Simulation summary

triclinic Rb$_3$As$_4$OBr$_2$Cl$_4$F$_7$(101) surface (P1, #1) by DFT-r2SCAN -> γ$_{surf}$ 0.13 J/m2
orthorhombic Nb$_2$Zn$_3$Ga$_3$ (Fmmm, #69) by DFT-r2SCAN -> theoretical density 8.13 g/cm³, energy relative to the most stable decomposition products 34 meV atom⁻¹, crystal binding energy relative to isolated atoms 3.51 eV per atom, electronic density of states at the Fermi level N(E$_F$) 0.29 per eV per atom
Bi2GeTe4 (R-3m) by DFT-r2SCAN -> EPC constant λ at a p-type doping level of 0.05 holes/atom (r2SCAN) 0.46, logarithmic average frequency of the Eliashberg function α²F(ω) from r2SCAN with 0.05 doped holes per atom 7.1 meV, T$_c$ (anisotropic, r2SCAN, 0.05 holes/atom) 0.7 K, superconducting critical temperature T$_c$ at a hole concentration of 0.05 per atom in r2SCAN 0.6 K
KPb2MgZnV3O12 (I41/a), temperature: 300, mass of: Zn, mass: 24.3 by Boltzmann equation in r²SCAN+U, with Zn's mass set to 24.3 -> coherence fraction κ$_C$/κ$_L$ at 300 K (r2SCAN+U, BTE, one element's mass changed) 72.17 %, ratio of four-phonon to total scattering for heat-transporting modes at T = 300 K in an r2SCAN+U BTE calculation with the mass of one atomic species altered 18.8 %, phonon MFP at 50% κ$_L$ accumulation at 300 K from the r2SCAN+U BTE with the atomic mass of one element modified 1.3 nm, a-axis phonon thermal conductivity κ$_{ph}$ at T = 300 K (Boltzmann transport, r2SCAN with Hubbard U, one element's mass artificially changed) 0.99 W/(m K), b-axis lattice thermal conductivity κ$_l$ at T = 300 K from Boltzmann transport theory in r2SCAN+U, with one element assigned a different mass 0.99 W/(m K), c-axis lattice thermal conductivity at 300 K from the Boltzmann transport equation in r2SCAN+U with the atomic mass of one element modified 0.92 W/(m K)
monoclinic Cu$_3$In$_2$GaO$_6$ (C2/m, #12), temperature: 300, grain: 50 by DFT-HSE06 -> lattice thermal conductivity along the most conductive direction at 300 K from the Boltzmann transport equation with HSE06 35.42 W/(m K), direction-averaged LTC in the isotopically pure limit at 300 K (phonon BTE at the HSE06 level) 22.69 W/(m K), fraction of the scattering of heat-carrying phonons arising from four-phonon (4ph) processes in an HSE06 Boltzmann transport calculation at 300 K 9.1 %, HSE06 BTE mean free path Λ$_{50}$ at 50% thermal conductivity accumulation at 300 K 233.0 nm, a-axis lattice thermal conductivity at 300 K (BTE, HSE06) 15.89 W/(m K), κ$_{ph}$,b (300 K, HSE06 BTE) 15.84 W/(m K)
kesterite Cu$_2$BeSnSe$_4$, temperature: 300 by DFT-r2SCAN -> largest principal value of the r2SCAN BTE lattice thermal conductivity tensor at 300 K 6.46 W/(m K), mean κ$_{lat}$ at 300 K with no phonon–isotope scattering (r2SCAN phonon BTE) 6.52 W/(m K), four-phonon contribution to the total scattering rate of heat-carrying phonons at 300 K (BTE, r2SCAN) 13.7 %, κ-weighted median phonon MFP (r2SCAN, BTE, 300 K) 110.2 nm, lattice thermal conductivity κ$_a$ at 300 K from r2SCAN BTE calculations 6.46 W/(m K), κ$_L$ along b at 300 K (r2SCAN, phonon BTE) 6.46 W/(m K)
rhombohedral ZnBe$_4$Se$_5$ (R3m, #160), temperature: 300 by Boltzmann equation in PET-MAD, on a structure that the potential relaxed and DFT didn't -> average κ$_L$ at 300 K (MLIP, BTE) 32.21 W/(m K), phonon thermal conductivity in the direction of highest conductivity at 300 K from Boltzmann transport calculations with an ML potential 39.15 W/(m K), phonon thermal conductivity κ$_{ph}$ in the direction where it is lowest, from the Boltzmann equation with an ML potential at 300 K 18.33 W/(m K), MLIP-based Boltzmann-transport lattice thermal conductivity anisotropy (highest/lowest direction) at 300 K 2.14, MLIP-BTE average κ$_{lat}$ at 300 K with no isotope scattering 41.04 W/(m K), mean ratio of phonon linewidth to phonon frequency at 300 K from the Boltzmann equation with MLIP force constants 0.40 %
MgO (F-43m) by DFT-r2SCAN -> B$_0$ 126 GPa; vs lab value: MgO (phase not stated): bulk modulus 164.6 GPa (single crystal, 73 K, from single-crystal elastic constants)